Task: estimate the r²SCAN+D3(BJ) result for rhombohedral Pt3TeSe5 (R3, No. 146).
Answer: lattice parameter a 6.556 Å, c-axis lattice parameter 15.63 Å, theoretical density 9.485 g cm⁻³, mean nearest-neighbor separation 2.533 Å and mean layer spacing 5.210 Å

Q: What does HSE06 hybrid DFT give for Mg2Zn2Se3Te (Cm)?
A: The lattice parameter a is 13.87 Å, the b lattice parameter is 4.209 Å, the c-axis lattice parameter is 7.309 Å, the theoretical density is 4.294 g cm⁻³, the mean nearest-neighbor separation is 2.523 Å and the interaxial angle β in the conventional cell is 99.68 deg.